## SrGeTeO6 (P312), H_{i} defect
r2SCAN with HSE06 band edges results
emission linewidth at 300 K for hole capture by the -1 charge state: 0.69 eV

## T2-MgAl2C2 (P-3m1), C on Al's site
r2SCAN with HSE06 band edges results
emission linewidth at 300 K for hole capture by the 0 charge state: 0.41 eV

## Li2MgBr4 (Cmmm), Cu_{Mg} defect
r2SCAN with HSE06 band edges results
PL band width W(300 K) for electron capture by the 0 state: 0.47 eV

## SrGa2Si2O8 (P21/c), P_{Si} defect, at (0.45, 0.7, 0.06) on a 4e lattice site
r2SCAN with HSE06 band edges results
remark: further charges may be stable
emission linewidth at 300 K for hole capture by the 0 charge state: 0.96 eV

## CaFe2O4-type SrY2O4, V_{Y} defect, multiplicity 4, Wyckoff letter c, fractional position 0.08, 0.25, 0.39
r2SCAN with HSE06 band edges results
remark: further charges may be stable
PL band width W(300 K) for electron capture by the -2 state: 0.63 eV

## thortveitite-type Y2Si2O7, N_{O} defect, multiplicity 2, Wyckoff letter c, fractional position 0, 0, 0.5
r2SCAN with HSE06 band edges results
PL band width W(300 K) for electron capture by the 0 state: 0.76 eV

## KNdS2 (R-3m), N_{S} defect
r2SCAN+rVV10 with HSE06 band edges results
remark: further charges may be stable
PL band width W(300 K) for electron capture by the 0 state: 0.43 eV

## Cd3BeTe4 (I-42m), Ni_{Cd} defect, Wyck. 2a, frac. coords. 0 0 0
r2SCAN+rVV10 with HSE06 band edges results
emission linewidth at 300 K for hole capture by the -1 charge state: 0.23 eV

## BaInGaF6 (P3m1), O_{F} defect, 3d site at (0.83, 0.17, 0.47)
r2SCAN with HSE06 band edges results
PL band width W(300 K) for electron capture by the 0 state: 0.77 eV

## zinc-blende GaP (F-43m), P on Ga's site
HSE06 results
PL band width W(300 K) for electron capture by the +2 state: 0.31 eV

## CsNaTe (P4/nmm), Cs_{Na} defect
r2SCAN+rVV10 with HSE06 band edges results
PL band width W(300 K) for electron capture by the +1 state: 0.37 eV

## MgCd4S5 (I-4), S_{Cd} defect
r2SCAN+rVV10 with HSE06 band edges results
emission linewidth at 300 K for hole capture by the -1 charge state: 0.50 eV